First-principles data

DFT-HSE06 gives MnIn2O4 (space group Fd-3m) (+0.75% biaxial strain in the (001) plane) a theoretical band gap of 2.1 eV.
vdW-DF-C09 gives RhNi2Cu2 (space group I4/mmm) (on the lattice of CoNi2Cu2) a magnetic moment per atom of 0.2 μB per atom.